First-principles data

monoclinic ScTa(AsO$_4$)$_2$(SO$_4$) (Cc, no. 9) was studied in HSE06, where its calculated band gap E$_g$ equals 5.23 eV. Within r2SCAN+rVV10, triclinic Hg$_8$Cd$_3$TiTe$_{12}$ (P1, no. 1) is found to have a bulk modulus B$_0$ of 43 GPa. monoclinic Hf$_4$ZrC$_4$ (Cm, no. 8) was studied in r²SCAN, where its modulus of rigidity equals 152 GPa and its Young modulus equals 363 GPa. monoclinic Sr$_2$DyRuO$_6$ (C2/m, no. 12) was studied in HSE06 (remark: 4f levels left out), where its calculated minimum direct energy gap equals 2.53 eV. cubic V$_3$Te (Pm-3n, no. 223) was studied in r²SCAN, where its calculated band gap E$_g$ equals 0.00 eV. tetragonal Ti$_2$VSi$_2$ (P4/mbm, no. 127) was studied in r²SCAN (remark: the magnetic order is undecided), where its magnetization M equals 0.00 μ_B/atom. rhombohedral Sr$_2$Hf$_7$O$_{16}$ (R-3, no. 148) was studied in r²SCAN, where its self-trapped hole (STH) level above E$_v$ equals 1.81 eV and its self-trapping energy of the hole polaron equals 0.62 eV. a triclinic Pb$_{16}$AuZr$_{12}$Ti$_3$O$_{48}$(1 -1 0) slab (P1, no. 1) was studied in r²SCAN (remark: may be polar), where its specific surface energy equals 1.01 J/m2.